We ran HSE06-D3(BJ)//r2SCAN+rVV10 on the reaction [C2H3O2]* + Ru(dmbd)(CO)3 → [C2H3O2]Ru(dmbd)(CO)2* + CO (Ru(dmbd)(CO)3 = tricarbonyl(2,3-dimethylbutadiene)ruthenium) at a full inhibitor layer of acetic acid (bound by AcOH + OH* → C2H3O2* + H2O; 3.4 per nm²) on amorphous SiO2 with 4.1 OH per nm² (1.45 nm² cell) (remark: not checked against measurements; an unconfirmed saddle; one patch of a glass that a learned potential made; the slab has a lower form) and found that its transition-state energy referenced to the reactants at infinite separation is 1.01 eV and its activation barrier from the adsorbed state is 1.79 eV.